DFT results

Formula & Symmetry & Functional & Remark & Excess enthalpy over a mechanical mixture of P-42m Cu2VS4 and P-42m Cu2VSe4 [meV atom⁻¹] \\
\hline
orthorhombic VCu2Se2S2 & Cmm2, #35 & LDA & doubtful: it includes the strain energy of another functional's geometry & -4.046 \\